Simulation summary

Within r²SCAN, an O atom (bonded to 4 In; 3.49 Å from the defect) at interstitial H (charge -1; as H on metal; nearest metals In at 1.8 Å, Ga at 2.3 Å, In at 2.9 Å, In at 2.9 Å and In at 3.7 Å) in amorphous InGaZnO_x (In/Ga/Zn molar ratio 10/1/1) (remark: such values missed their lab check; a learned potential made the glass; usually not the lowest form at this charge) is found to have a quadrupole coupling C_Q of ¹⁷O of 2.81 MHz and a field-gradient asymmetry η of 0.29. An O atom (bonded to 3 In and 1 Zn; 2.53 Å from the defect) at interstitial H (charge -1; as a hydroxyl; nearest metals In at 2.2 Å, In at 2.5 Å, Zn at 2.5 Å, In at 2.9 Å and Zn at 3.2 Å) in amorphous In-Zn mixed oxide with a molar In-to-Zn ratio of 2:1 was studied in LAK on r²SCAN geometries (remark: such values missed their lab check; a learned potential made the glass; it may ionize in a larger cell; metals trap two of the electrons, and in HSE06 such forms are almost never as stable as charge +1), where its quadrupole coupling C_Q of ¹⁷O equals -2.59 MHz. Within HSE06 on r²SCAN geometries, an O atom (bonded to 3 In and 1 Zn; 2.55 Å from the defect) at an O vacancy holding one H (charge -1; as H on metal; the missing O was bonded to 3 In and 1 Zn; nearest metals In at 2.0 Å, In at 2.0 Å, Zn at 2.3 Å, In at 2.7 Å and Zn at 3.2 Å) in amorphous InGaZnO_x (In/Ga/Zn molar ratio 4/2/3) (remark: such values missed their lab check; a learned potential made the glass; it may ionize in a larger cell; metals trap two of the electrons, and in HSE06 such forms are almost never as stable as charge +1) is found to have a quadrupole coupling C_Q of ¹⁷O of 2.67 MHz. Within LAK on r²SCAN geometries, an O atom (bonded to 1 Ga and 2 Zn; 2.87 Å from the defect) at an O vacancy (charge 0; the missing O was bonded to 1 Ga and 3 Zn; nearest metals Zn at 1.5 Å, Zn at 1.6 Å, Zn at 1.6 Å, Ga at 2.6 Å and Zn at 3.2 Å) in amorphous Ga-Zn mixed oxide with a molar Ga-to-Zn ratio of 1:5 (remark: such values missed their lab check; a learned potential made the glass; the sign means little, as η is near 1) is found to have a quadrupole coupling C_Q of ¹⁷O of 4.61 MHz. Within r²SCAN, an O atom (bonded to 1 In, 1 Ga and 2 Zn; 3.53 Å from the defect) at interstitial H (charge +1; as a hydroxyl; nearest metals Zn at 2.4 Å, Zn at 2.4 Å, In at 2.5 Å, In at 2.6 Å and Ga at 2.7 Å) in amorphous InGaZnO_x (In/Ga/Zn molar ratio 2/1/2) (remark: such values missed their lab check; a learned potential made the glass) is found to have a quadrupole coupling C_Q of ¹⁷O of -1.28 MHz and a field-gradient asymmetry η of 0.41. Within LAK on r²SCAN geometries, an O atom (bonded to 2 Ga and 1 Zn; 3.84 Å from the defect) at interstitial H (charge +1; as a hydroxyl; nearest metals Ga at 2.4 Å, Zn at 2.5 Å, Ga at 2.8 Å, Zn at 2.9 Å and Ga at 3.1 Å) in amorphous InGaZnO_x (In/Ga/Zn molar ratio 3/2/1) (remark: such values missed their lab check; a learned potential made the glass) is found to have a quadrupole coupling C_Q of ¹⁷O of 4.93 MHz. Within HSE06 on r²SCAN geometries, an O atom (bonded to 1 In and 3 Ga; 3.14 Å from the defect) at an O vacancy holding one H (charge -1; as H on metal; the missing O was bonded to 2 In, 1 Ga and 1 Zn; nearest metals In at 1.8 Å, Zn at 1.9 Å, Ga at 2.3 Å, In at 2.6 Å and Zn at 3.0 Å) in InGaZnO4 with an amorphous structure (remark: such values missed their lab check; a learned potential made the glass; it may ionize in a larger cell; metals trap two of the electrons, and in HSE06 such forms are almost never as stable as charge +1) is found to have a quadrupole coupling C_Q of ¹⁷O of -3.05 MHz. Within r²SCAN, an O atom (bonded to 4 Zn; 3.09 Å from the defect) at interstitial H (charge -1; as a hydroxyl; nearest metals Zn at 2.4 Å, Zn at 2.6 Å, Zn at 2.7 Å, Zn at 2.9 Å and Zn at 3.0 Å) in amorphous In-Zn oxide (In:Zn = 1:5) (remark: such values missed their lab check; a learned potential made the glass; it may ionize in a larger cell; metals trap two of the electrons, and in HSE06 such forms are almost never as stable as charge +1) is found to have a quadrupole coupling C_Q of ¹⁷O of -2.17 MHz and a field-gradient asymmetry η of 0.67. Within HSE06 on r²SCAN geometries, an O atom (bonded to 3 Ga; 3.45 Å from the defect) at an O vacancy holding two H (charge +2; as one H on metal and a hydroxyl; the missing O was bonded to 3 Ga; nearest metals Ga at 1.9 Å, Ga at 2.3 Å, Ga at 2.5 Å, Ga at 2.7 Å and Ga at 2.9 Å) in Ga2O3 with an amorphous structure (remark: such values missed their lab check; a learned potential made the glass) is found to have a quadrupole coupling C_Q of ¹⁷O of 5.32 MHz. An O atom (bonded to 2 Ga and 1 Zn; 3.31 Å from the defect) at an O vacancy (charge 0; the missing O was bonded to 1 Ga and 3 Zn; nearest metals Zn at 1.5 Å, Ga at 2.2 Å, Zn at 2.4 Å, Zn at 2.6 Å and Ga at 3.1 Å) in amorphous In-Ga-Zn oxide (In:Ga:Zn = 1:3:6) was studied in r²SCAN (remark: such values missed their lab check; a learned potential made the glass; it may ionize in a larger cell), where its quadrupole coupling C_Q of ¹⁷O equals 2.98 MHz and its field-gradient asymmetry η equals 0.79. An O atom (bonded to 1 In and 3 Ga at 1.86 to 2.51 Å) in amorphous In-Ga-Zn oxide (In:Ga:Zn = 1:4:1) (defect-free, quenched sample 3) was studied in r²SCAN with semicore states (remark: such values missed their lab check; a learned potential made the glass; the sign means little, as η is near 1), where its quadrupole coupling C_Q of ¹⁷O equals 2.60 MHz. An O atom (bonded to 1 In and 2 Ga at 1.85 to 2.27 Å) in amorphous InGaZnO_x (In/Ga/Zn molar ratio 2/3/1) (quenched sample no. 3, free of defects) was studied in r²SCAN with semicore states (remark: such values missed their lab check; a learned potential made the glass), where its quadrupole coupling C_Q of ¹⁷O equals 5.49 MHz. Within r²SCAN, an O atom (bonded to 4 Zn; 3.17 Å from the defect) at an O vacancy with one H 2.1 Å away (charge -1; as H on metal; the missing O was bonded to 1 Ga and 2 Zn; the metals nearest to the vacant site are Ga at 1.5 Å, Zn at 1.6 Å, Zn at 1.9 Å, Ga at 3.3 Å and Zn at 3.4 Å) in amorphous In-Ga-Zn oxide (In:Ga:Zn = 1:1:4) (remark: such values missed their lab check; a learned potential made the glass; it may ionize in a larger cell; metals trap two of the electrons, and in HSE06 such forms are almost never as stable as charge +1) is found to have a quadrupole coupling C_Q of ¹⁷O of 1.37 MHz and a field-gradient asymmetry η of 0.20. Within LAK on r²SCAN geometries, an O atom (bonded to 3 Ga at 1.89 to 1.94 Å) in amorphous Ga-Zn oxide (Ga:Zn = 5:1) (defect-free, quenched sample 7) (remark: such values missed their lab check; a learned potential made the glass) is found to have a quadrupole coupling C_Q of ¹⁷O of 6.62 MHz. An O atom (bonded to 1 In and 2 Ga at 1.88 to 2.08 Å) in amorphous In-Ga mixed oxide with a molar In-to-Ga ratio of 1:2 (quenched sample no. 3, free of defects) was studied in LAK on r²SCAN geometries (remark: such values missed their lab check; a learned potential made the glass), where its quadrupole coupling C_Q of ¹⁷O equals 4.44 MHz. Within LAK on r²SCAN geometries, an O atom (bonded to 3 Ga and 1 Zn at 1.84 to 2.37 Å) in amorphous Ga-Zn oxide (Ga:Zn = 2:1) (defect-free, quenched sample 3) (remark: such values missed their lab check; a learned potential made the glass) is found to have a quadrupole coupling C_Q of ¹⁷O of 4.75 MHz. Within HSE06 on r²SCAN geometries, an O atom (bonded to 3 Ga; 1.75 Å from the defect) at interstitial H (charge -1; as a hydroxyl; nearest metals Ga at 2.2 Å, Ga at 2.3 Å, Ga at 2.3 Å, Ga at 2.6 Å and Ga at 2.7 Å) in amorphous In-Ga oxide (In:Ga = 1:5) (remark: such values missed their lab check; a learned potential made the glass; metals trap two of the electrons, and in HSE06 such forms are almost never as stable as charge +1; includes a lasting rearrangement of the glass) is found to have a quadrupole coupling C_Q of ¹⁷O of 4.58 MHz. Within HSE06 on r²SCAN geometries, an O atom (bonded to 1 In and 2 Ga; 3.67 Å from the defect) at interstitial H (charge +1; as a hydroxyl; nearest metals Ga at 2.5 Å, In at 2.7 Å, In at 2.8 Å, Ga at 3.1 Å and In at 3.1 Å) in amorphous In-Ga mixed oxide with a molar In-to-Ga ratio of 2:1 (remark: such values missed their lab check; a learned potential made the glass; includes a lasting rearrangement of the glass) is found to have a quadrupole coupling C_Q of ¹⁷O of -4.81 MHz. Within HSE06 on r²SCAN geometries, an O atom (bonded to 2 In and 2 Zn; 3.00 Å from the defect) at an O vacancy with one H 3.6 Å away (charge -1; as H on metal; the missing O was bonded to 1 In and 3 Zn; the metals nearest to the vacant site are In at 2.0 Å, Zn at 2.1 Å, In at 2.4 Å, In at 2.6 Å and Zn at 3.1 Å) in amorphous In-Zn oxide (In:Zn = 1:1) (remark: such values missed their lab check; a learned potential made the glass; it may ionize in a larger cell; metals trap two of the electrons, and in HSE06 such forms are almost never as stable as charge +1) is found to have a quadrupole coupling C_Q of ¹⁷O of 1.58 MHz. An O atom (bonded to 3 In and 1 Ga; 3.51 Å from the defect) at an O vacancy with one H 3.3 Å away (charge -1; as H on metal; the missing O was bonded to 2 In and 2 Zn; the metals nearest to the vacant site are In at 1.6 Å, Zn at 1.8 Å, Zn at 2.0 Å, Zn at 2.3 Å and Zn at 3.6 Å) in amorphous In-Ga-Zn oxide (In:Ga:Zn = 5:1:6) was studied in HSE06 on r²SCAN geometries (remark: such values missed their lab check; a learned potential made the glass; it may ionize in a larger cell; metals trap two of the electrons, and in HSE06 such forms are almost never as stable as charge +1), where its quadrupole coupling C_Q of ¹⁷O equals 2.20 MHz. An O atom (bonded to 1 In, 2 Ga and 1 Zn at 1.88 to 2.22 Å) in amorphous InGaZnO_x (In/Ga/Zn molar ratio 1/2/1) (quenched sample no. 8, free of defects) was studied in LAK on r²SCAN geometries (remark: such values missed their lab check; a learned potential made the glass), where its quadrupole coupling C_Q of ¹⁷O equals 2.16 MHz. An O atom (bonded to 2 In and 1 Ga; 2.50 Å from the defect) at interstitial H (charge -1; as a hydroxyl; nearest metals In at 2.5 Å, Ga at 2.7 Å, In at 2.8 Å, In at 2.8 Å and In at 3.1 Å) in amorphous In-Ga mixed oxide with a molar In-to-Ga ratio of 3:1 was studied in HSE06 on r²SCAN geometries (remark: such values missed their lab check; a learned potential made the glass; metals trap two of the electrons, and in HSE06 such forms are almost never as stable as charge +1), where its quadrupole coupling C_Q of ¹⁷O equals 4.34 MHz. Within r²SCAN, an O atom (neighbours In at 2.11 Å (which has 5 O), In at 2.21 Å (6 O), In at 2.36 Å (6 O), In at 2.45 Å (4 O); 3.62 Å from the defect) at an O vacancy holding one H (charge -1; as H on metal; the missing O was bonded to 1 In and 2 Ga; nearest metals Ga at 1.6 Å, In at 1.7 Å, Ga at 2.1 Å, In at 3.5 Å and In at 3.6 Å) in amorphous In-Ga-Zn oxide (In:Ga:Zn = 4:1:1) (remark: such values missed their lab check; a learned potential made the glass; it may ionize in a larger cell; metals trap two of the electrons, and in HSE06 such forms are almost never as stable as charge +1) is found to have a quadrupole coupling C_Q of ¹⁷O of -1.76 MHz and a field-gradient asymmetry η of 0.61. An O atom (bonded to 3 In and 1 Ga; to 2 In and 1 Ga without the defect; 3.04 Å from the defect) at an O vacancy with one H 3.4 Å away (charge -1; as H on metal; the missing O was bonded to 3 In and 1 Zn; the metals nearest to the vacant site are Ga at 1.6 Å, In at 1.7 Å, In at 2.4 Å, Zn at 3.0 Å and In at 3.6 Å) in amorphous InGaZnO_x (In/Ga/Zn molar ratio 2/1/1) was studied in r²SCAN (remark: such values missed their lab check; a learned potential made the glass; metals trap two of the electrons, and in HSE06 such forms are almost never as stable as charge +1), where its quadrupole coupling C_Q of ¹⁷O equals 4.09 MHz and its field-gradient asymmetry η equals 0.70. Within LAK on r²SCAN geometries, an O atom (bonded to 3 Ga at 1.85 to 1.87 Å) in amorphous Ga-Zn mixed oxide with a molar Ga-to-Zn ratio of 1:1 (quenched sample no. 5, free of defects) (remark: such values missed their lab check; a learned potential made the glass) is found to have a quadrupole coupling C_Q of ¹⁷O of 5.06 MHz. An O atom (neighbours Zn at 2.01 Å (which has 4 O), Zn at 2.02 Å (4 O), In at 2.17 Å (5 O), In at 2.36 Å (5 O); 2.58 Å from the defect) at an O vacancy (charge +2; the missing O was bonded to 2 In and 2 Zn; nearest metals In at 2.4 Å, In at 2.5 Å, Zn at 2.5 Å, Zn at 2.9 Å and Zn at 2.9 Å) in amorphous In-Zn mixed oxide with a molar In-to-Zn ratio of 1:3 was studied in r²SCAN (remark: such values missed their lab check; a learned potential made the glass; the sign means little, as η is near 1), where its quadrupole coupling C_Q of ¹⁷O equals -2.03 MHz and its field-gradient asymmetry η equals 0.91. An O atom (bonded to 2 In and 2 Zn; 3.20 Å from the defect) at an O vacancy (charge 0; the missing O was bonded to 1 In and 3 Zn; nearest metals In at 1.4 Å, Zn at 1.9 Å, Zn at 2.0 Å, Zn at 2.2 Å and Zn at 3.2 Å) in amorphous InGaZnO_x (In/Ga/Zn molar ratio 2/1/3) was studied in r²SCAN (remark: such values missed their lab check; a learned potential made the glass), where its quadrupole coupling C_Q of ¹⁷O equals 2.27 MHz and its field-gradient asymmetry η equals 0.68. An O atom (bonded to 4 In; 3.11 Å from the defect) at interstitial H (charge -1; as a hydroxyl; nearest metals Ga at 2.4 Å, In at 2.5 Å, In at 2.6 Å, Ga at 2.9 Å and In at 3.1 Å) in amorphous InGaZnO_x (In/Ga/Zn molar ratio 3/1/1) was studied in LAK on r²SCAN geometries (remark: such values missed their lab check; a learned potential made the glass; it may ionize in a larger cell; metals trap two of the electrons, and in HSE06 such forms are almost never as stable as charge +1; includes a lasting rearrangement of the glass; the sign means little, as η is near 1), where its quadrupole coupling C_Q of ¹⁷O equals -2.27 MHz. An O atom (bonded to 4 In; 3.51 Å from the defect) at an O vacancy holding two H (charge +2; as one H on metal and a hydroxyl; the missing O was bonded to 4 In; nearest metals In at 2.0 Å, In at 2.3 Å, In at 2.4 Å, In at 2.9 Å and In at 4.0 Å) in In2O3 with an amorphous structure was studied in r²SCAN (remark: such values missed their lab check; a learned potential made the glass), where its quadrupole coupling C_Q of ¹⁷O equals 2.24 MHz and its field-gradient asymmetry η equals 0.44. Within HSE06 on r²SCAN geometries, an O atom (bonded to 4 Zn; 3.79 Å from the defect) at an O vacancy (charge 0; the missing O was bonded to 1 Ga and 3 Zn; nearest metals Zn at 1.7 Å, Zn at 1.8 Å, Zn at 1.9 Å, Ga at 3.0 Å and Zn at 3.2 Å) in amorphous Ga-Zn mixed oxide with a molar Ga-to-Zn ratio of 1:2 (remark: such values missed their lab check; a learned potential made the glass; includes a lasting rearrangement of the glass) is found to have a quadrupole coupling C_Q of ¹⁷O of 2.60 MHz.